Calculations on the 8 non-hydroxyl O atoms (those within 4 Å of the defect) at interstitial H (charge -1; as a hydroxyl; nearest metals In at 2.5 Å, In at 2.5 Å, In at 2.6 Å, Zn at 2.9 Å and Ga at 3.1 Å) in amorphous InGaZnO4 with r2SCAN (remark: not checked against measurements; a learned potential made the glass; metals trap two of the electrons, and in HSE06 such forms are almost never as stable as charge +1; includes a lasting rearrangement of the glass; without the cell's charged background, about 0.2 eV higher per unit of positive charge) yield a mean initial-state O 1s binding-energy shift (relative to the same atoms without the defect) of -0.10 eV.